PBEsol gives HfGe2TiO8 in Cmm2 a calculated band gap Eg of 1.8 eV.

PBEsol+DMFT gives Ta2NiIrPt2Zn2 in C222 (-1.6% biaxial strain in the (001) plane) a calculated band gap Eg of 0.0 eV.

HSE06+D3(BJ) predicts that C5P4 in R3c (at 1 GPa) has a calculated band gap Eg of 3.1 eV.

r²SCAN gives Cs3AuBr2 in I4/mmm a calculated band gap Eg of 3.1 eV.

HSE06 predicts that Ga2 Se2 Te1 in I4_1md, tetragonal has a calculated band gap Eg of 2.6 eV.

DD-RSH-CAM predicts that barium sulfide (BaS) in R3m, rhombohedral has a calculated band gap Eg of 3.8 eV. When BaS (Fm-3m) is measured, the band gap is 3.78 eV.

TASK gives Al1 In2 N5 Sc2 in R3m, rhombohedral a calculated band gap Eg of 2.7 eV.

HSE06 gives Cr1 Mo2 S2 Se4 in P3m1, trigonal ((0001) biaxial strain, ε = -2%) (remark: not the ground state; doubtful: the gap is so narrow that the bands may be crossed or inverted) a calculated band gap Eg of 0.1 eV.

r2SCAN+D3(BJ)-ATM gives V1 Zr2 in P6/mmm, hexagonal a calculated band gap Eg of 0.0 eV.

r²SCAN gives Mo2 Nb1 Re1 Se8 in Pmm2, orthorhombic ((010) biaxial strain, ε = +1.5%) a calculated band gap Eg of 0.0 eV.

HSE12 predicts that Li2CdIn in F-43m has a calculated band gap Eg of 0.0 eV.

vdW-DF-cx predicts that Sn3H12GaN in R3m has a calculated band gap Eg of 3.5 eV.

WC gives Si4C3Ge in P-43m (at 16 GPa) a calculated band gap Eg of 0.0 eV.

HSE06 gives Al1 Ga1 Mg1 S2 Se1 Te1 in P1, triclinic (+1.6% biaxial (001) strain at constant perpendicular cell length) a calculated band gap Eg of 2.8 eV.

HSE06 gives CsK2P in Fm-3m a calculated band gap Eg of 1.9 eV.

PBEsol+D3(BJ) predicts that Cd2 Hg2 S1 Se2 Te1 in Pm, monoclinic has a calculated band gap Eg of 0.0 eV.

TM predicts that Au2 Cl4 Zn1 in I-4, tetragonal (remark: doubtful: it relaxed to a cell whose proportions differ from the given one's by over 8%) has a calculated band gap Eg of 0.9 eV.

PBEsol predicts that wurtzite cadmium sulfide (+4.5% biaxial (0001) strain at constant perpendicular cell length) has a calculated band gap Eg of 0.9 eV. In the lab, unstrained CdS (hexagonal, P63mc) shows a band gap of 2.42 eV.

r²SCAN predicts that InAlPSb in Pmm2 (at 1.5 GPa) has a calculated band gap Eg of 0.7 eV.

HSE06 predicts that CsGaSe2 in C2 has a calculated band gap Eg of 3.4 eV.

HSE06 gives Ge1 Sc2 Te4 in R-3m, rhombohedral ((0001) biaxial strain, ε = +1.5%) a calculated band gap Eg of 1.3 eV.

LDA predicts that MgCdZn4Se2Te4 in C222 (+3.6% shear strain between [100] and [010]) has a calculated band gap Eg of 1.0 eV.

SOGGA predicts that calcium nitride (Ca3N2) in P-3m1, trigonal ((10-10) biaxial strain, ε = +2.4%) has a calculated band gap Eg of 1.5 eV. Measurements on unstrained Ca3N2 (α, anti-bixbyite, Ia-3) find a band gap of 1.55 eV.

revPBE0 gives NaYSSe in R3m a calculated band gap Eg of 3.7 eV.

HISS predicts that Ca1 O6 Sn2 Sr1 in Pmc2_1, orthorhombic (using the SrCaPb2O6 cell parameters) has a calculated band gap Eg of 3.6 eV.

HSE06 predicts that 2H-molybdenum ditelluride in P6_3/mmc, hexagonal (+4.5% shear deformation between [1-100] and [0001]) has a calculated band gap Eg of 1.2 eV. As measured, unstrained MoTe2 (2H, P63/mmc) has a band gap of 1.0 eV (bulk, indirect).

N12-SX gives Ga1 In3 S2 Se2 in R3m, rhombohedral ((0001) biaxial strain, ε = +2%) a calculated band gap Eg of 1.2 eV.

vdW-DF3-opt2 gives GeSi8C in R3m a calculated band gap Eg of 0.0 eV.

PBEsol gives ordered Hg0.2Zn0.8Te in R3m, rhombohedral (at 2 GPa) a calculated band gap Eg of 0.6 eV.

r²SCAN gives B4 Hf1 Sc1 in P6/mmm, hexagonal a calculated band gap Eg of 0.0 eV.

CAM-B3LYP gives Al2 B4 N3 P3 in C222, orthorhombic a calculated band gap Eg of 3.9 eV.

LDA gives O1 Sc3 Zn1 in P6_3/m, hexagonal a calculated band gap Eg of 0.0 eV.